## monoclinic Br₂ClInSr in P2₁/m, +2.4% biaxial strain in (001), no Poisson relaxation
MACE-MPA-0 (machine-learned potential) results
E(ε) − E(0): 4.604 meV atom⁻¹
average in-plane normal stress (+ tensile, − compressive): 0.786 GPa